compound	symmetry	system	functional	remark	result
Pd₃Au₃Ga₂	P6̄2m, hexagonal	Mössbauer signal from 197Au nuclei	r²SCAN	-	quadrupole splitting (Au) -0.84 mm/s; field gradient Vzz (Au) -7.81 ×10²¹ V/m²; field gradient's asymmetry (Au) 0.30
Ba₅SrTe₆	C2/m, monoclinic	-	HSE06 + spin-orbit coupling	-	undoped Seebeck coefficient (best conducting, 900 K) -328 μV/K; undoped Seebeck coefficient (second, 900 K) -317 μV/K; undoped Seebeck coefficient (third, 900 K) -288 μV/K
MnNiPtZn	I4̄m2, tetragonal	-	r²SCAN + spin-orbit coupling	-	orbital moments (spins along c, Mn) 0.028 μB; orbital moments (spins along a, Mn) 0.027 μB
PbBi2Te4 on Bi2Te2S	-	-	r²SCAN+rVV10	-	interface dipole -0.037 eV
Mg2SiO4	P-3m1	N on O's site, site 2d at 1/3 2/3 0.73	r²SCAN with HSE06 band edges	-	transition level above valence band (+1/0) 1.22 eV; transition level below conduction band (+1/0) 5.45 eV
Zn₄O(AsO₄)₂	P2₁/c, monoclinic	chlorine-for-oxygen substitution, Wyckoff 4e, x = 0.49, y = 0.17, z = 0.01	r²SCAN with HSE06 band edges	-	transition level below conduction band (+1/-1) 0.22 eV
amorphous Al₀.₉Ta₀.₁O₁.₆/4H-SiC insulator-semiconductor interface	-	-	r²SCAN	a learned potential made the glass	insulator density 3.754 g/cm³; insulator's optical permittivity 2.881
tantalum nitride–AlGaN₂(0001̄) interface	-	-	r²SCAN	-	interface energy -0.58 J/m²
diamond cubic Si	-	substitutional chlorine atom	HSE	-	transition level above valence band (+2/+1) 0.22 eV; transition level below conduction band (+2/+1) 0.93 eV; transition level above valence band (+1/0) 0.77 eV; transition level below conduction band (+1/0) 0.37 eV
La₆Ir₂PtAu₃	C2/m, monoclinic	Mössbauer signal from 193Ir nuclei	r²SCAN	-	quadrupole splitting (Ir) -0.86 mm/s; field gradient Vzz (Ir) -5.52 ×10²¹ V/m²; field gradient's asymmetry (Ir) 0.15
CoFeCr₄S₈	F4̄3m, cubic	-	r²SCAN	-	volume 17.5 Å³ per atom
kosnarite (KZr₂(PO₄)₃)	-	T = 300 K	r²SCAN	-	frequency below which heat is carried in 100 nm grains (90%) 315 cm-1